Computed values

Formula & System & Functional & Remark & Ga 2p3/2 binding energy shift relative to the substrate peak [eV] & ΔBE_initial(Ga 2p3/2) vs. substrate peak [eV] & Final-state (screening) contribution to the Ga 2p3/2 binding energy shift from the substrate line [eV] \\
\hline
pristine am-InGaZnO$_4$ surface & surface Ga atom (bonded to 3 O, and to C of the adsorbate; 1.2 Å below the adsorbate-free surface's top heavy atom) beside intact adsorbed CF2, adsorption density 0.86 nm⁻² & r2SCAN ΔSCF on r2SCAN+rVV10 geometries & its lab check passed, but had no case like this; one small patch, and a learned potential made the glass; at best metastable, as a reacted form is lower; a bond of the surface opens & 0.31 & 0.19 & 0.12 \\